When Pd2In3 (P-3m1) is calculated with HSE06, the theoretical band gap is 0.00 eV.
We ran HSE06 on rutile WO2 and found that its theoretical band gap is 0.00 eV.
When the (010) face of Co-Pt-Ni compound Co4Pt3Ni (#71) (film thickness 5.6 Å) is calculated with HISS, the theoretical band gap is 0.00 eV.
We ran rev-vdW-DF2 on ZnSnSCl2 (#63) and found that its theoretical band gap is 2.13 eV.
We ran LDA on the Ni-Ag-Sn compound Ni2AgSn (#40) and found that its theoretical band gap is 0.00 eV.
We ran LDA on Al3B2As5 (11-20) (#160) (film thickness 7.5 Å) and found that its theoretical band gap is 0.74 eV.
When the (110) face of Ti-V-Co-Al compound TiVCoAl (#216) (film thickness 6.3 Å) is calculated with r²SCAN (remark: doubtful), the theoretical band gap is 0.00 eV.
When InSbTe2S (Cm) is calculated with r2SCAN+D3(BJ), the theoretical band gap is 0.22 eV.
When the (001) face of Ca-In-Bi compound Ca2In2Bi3 (#12) (film thickness 10.5 Å) is calculated with r²SCAN, the theoretical band gap is 0.00 eV.
We ran HSE06 on a (001) film of AlSn4 (about 13 Å thick, with Pb for the outermost Sn) and found that its theoretical band gap is 0.00 eV.
We ran r²SCAN on the (010) face of Hf-Mo-Pd compound Hf3Mo2Pd (#65) (film thickness 6.9 Å) and found that its theoretical band gap is 0.00 eV.
We ran revPBE0 on the barium magnesium silicide BaMgSi (#62) and found that its theoretical band gap is 0.95 eV.